Simulation summary

trigonal ordered In0.5Ga0.5N in P3m1, neutral missing indium atom (site 2 of 3), 36-atom cell, from the pure elements / PBE+D3(BJ) (remark: doubtful: it includes the strain energy of another functional's geometry) / E_f 5.8 eV
rhombohedral B2AsSb in R3m, (11-20)-oriented surface, 3.5 Å film / PBEsol / electron affinity 4.2 eV
tetragonal Hf4TiSnSi2O16 in P-4m2 / LDA (remark: doubtful) / orientationally averaged effective hole mass (harmonic average) 7.468 m_e
orthorhombic barium strontium ruthenium oxide BaSrRu2O6 in Imm2, nitrogen replacing oxygen (site 2 of 3), 8.33% N / revPBE / density of states within about 0.4 eV of the Fermi energy 0.483 states/eV per atom / spin polarization near the Fermi level -18.21 % / total spin moment per cell 4.56 Bohr magnetons / largest atomic spin magnetic moment 1.294 Bohr magnetons